First-principles data

- amorphous InGaZnO4, O atom (of a hydroxyl; neighbours Ga at 1.87 Å (which has 4 O), In at 2.21 Å (6 O); H at 0.991 Å; 0.99 Å from the defect) at interstitial H (charge +1; as a hydroxyl; nearest metals Ga at 2.4 Å, Ga at 2.5 Å, In at 2.5 Å, In at 2.6 Å and Zn at 3.3 Å), 1 eV broadening, energy scale calibrated to ZnO's measured peak: r²SCAN with a full core hole (remark: not checked against measurements; a learned potential made the glass) peak cross-section of the O K-edge absorption (1st of 2 peaks) 1.17 Mb, peak cross-section of the O K-edge absorption (2nd of 2 peaks) 1.26 Mb